Simulation summary

[r²SCAN+rVV10] •Si≡O_3 centre near the Si(001)/SiO2 interface (model 3), 3.6 Å into the amorphous SiO2 from interface 2, total charge 0, reaction: Si• + H2 → Si-H + H (remark: one path at one site in one model; the same calculation in HSE06 missed its lab check): forward barrier = 0.47 eV, reverse barrier = 0.08 eV, reaction energy (final less initial state) = 0.39 eV
[hybrid DFT (HSE06)] a regular Al-O bond near the interface of amorphous Al2O3 on amorphous InGaZn4O7, 1.3 Å into the amorphous Al2O3 from interface 2, total charge 0, reaction: among the atoms of Al-O + HF, a step that breaks Ga-O, In-O, Zn-F, Zn-O, O-Al, O-H, Al-O and Al-O and forms In-O, Zn-O, O-Al, O-H, O-Al, Al-O, Al-F and Al-F (remark: one path at one site in one model; a more direct path may be much lower; more than one step, with one saddle converged; not checked against measurements): forward barrier = 1.68 eV, reverse barrier = 1.28 eV
[HISS] near-interface regular Zn–O bond, a-SiO2 on a-InGaZnO4, 0.6 Å into the amorphous SiO2 from interface 1, total charge 0, reaction: among the atoms of Zn-O + NH3, a step that breaks In-O, In-O, Zn-O, Zn-O, Zn-O, Si-N and N-H and forms In-O, Zn-N, Zn-O, Zn-N and O-H (remark: one path at one site in one model; a more direct path may be much lower; may include a change elsewhere in the stack; not checked against measurements): forward barrier = 4.12 eV, reverse barrier = 1.73 eV
[hybrid DFT (HSE06)] an O vacancy near the interface of amorphous Al2O3 on amorphous InGa3Zn2O8, 1.1 Å into the amorphous InGa3Zn2O8 from interface 1, total charge 0, reaction: the O vacancy + H2 → 2 H on its cations (remark: one path at one site in one model; not checked against measurements): forward barrier = 0.69 eV, reverse barrier = 1.66 eV, reaction energy (final less initial state) = -0.98 eV
[HISS] a regular O atom near the interface of amorphous HfO2 on amorphous InGa3Zn2O8, 1.0 Å into the amorphous HfO2 from interface 1, total charge +1, reaction: O-H → H on another O, sought towards the channel's middle (remark: one path at one site in one model; not checked against measurements): forward barrier = 0.24 eV, reverse barrier = 0.44 eV, reaction energy (final less initial state) = -0.20 eV
[HISS] a Ge dangling bond (backed by two O and one Ge) near the interface of GeO2 on Ge(001) (model 2), 1.1 Å into the amorphous GeO2 from interface 1, total charge 0, reaction: Ge• + HF → Ge-F + H (remark: one path at one site in one model; a route with other bond changes is lower; an end point may not be fully relaxed; more than one step, with one saddle converged; the path dips below its start; not checked against measurements): forward barrier = 1.94 eV
[DFT (r2SCAN)] undercoordinated Si atom with three O neighbours near the interface of 4H-SiC/SiO2 on the polar faces of the 4H-SiC, 4.6 Å into the amorphous SiO2 from interface 1, the Si face, (0001), of 4H-SiC against SiO2, total charge +1, reaction: Si-H + H on an anion → bare Si + H2 (remark: one path at one site in one model; the bonds that change differ from those named; the same calculation in HSE06 missed its lab check): forward barrier = 1.13 eV, reverse barrier = 0.65 eV, reaction energy (final less initial state) = 0.48 eV
[hybrid DFT (HSE06)] an O vacancy near the interface of amorphous HfO2 on amorphous InGaZnO4, 1.5 Å into the amorphous HfO2 from interface 2, total charge +2, reaction: among the atoms of H in the O vacancy + H on a nearby anion, a step that breaks Hf-O, Hf-O, Hf-O and O-H and forms Hf-O, Hf-O and O-H (remark: one path at one site in one model; a more direct path may be much lower; not checked against measurements): forward barrier = 1.49 eV, reverse barrier = 1.46 eV
[HISS] trivalent Si center back-bonded to two Si atoms and one O atom near the interface of Si(001)/SiO2/Hf0.5Zr0.5O2, 0.5 Å into the Si from interface 4, the lower (001) face of Si against SiO2, total charge 0, reaction: Si• + H2 → Si-H + H (remark: one path at one site in one model; the released atom ends up bonded, not free; the same calculation in HSE06 missed its lab check): forward barrier = 0.99 eV, reverse barrier = 1.47 eV, reaction energy (final less initial state) = -0.48 eV
[hybrid DFT (HSE06)] near-interface Ga dangling bond with three N back-bonds at SiO2 on both polar faces of GaN, 0.7 Å into the GaN from interface 1, the Ga face, (0001), of GaN against SiO2, total charge 0, reaction: Ga• + H2 → Ga-H + H (remark: one path at one site in one model; the released atom ends up bonded, not free; more than one step, with one saddle converged; the reactants have a lower arrangement; not checked against measurements): forward barrier = 0.72 eV
[HISS] •N=Si2 center near the interface of Si4O5N2 on Si(001), 3.7 Å into the amorphous Si4O5N2 from interface 2, total charge 0, reaction: N-H → bare N + H on a nearby anion (remark: one path at one site in one model; not checked against measurements): forward barrier = 3.14 eV, reverse barrier = 0.43 eV, reaction energy (final less initial state) = 2.71 eV
[HISS] near-interface Ga dangling bond with three N back-bonds at SiO2 on both polar faces of Al0.25Ga0.75N, 0.6 Å into the Al0.25Ga0.75N from interface 1, the metal face, (0001), of Al0.25Ga0.75N against SiO2, total charge 0, reaction: Ga• + H2O → Ga-OH + H (remark: one path at one site in one model; the released atom ends up bonded, not free; an end point may not be fully relaxed; may include a change elsewhere in the stack; more than one step, with one saddle converged; the reactants have a lower arrangement; no saddle lies above both ends; not checked against measurements): forward barrier = 1.97 eV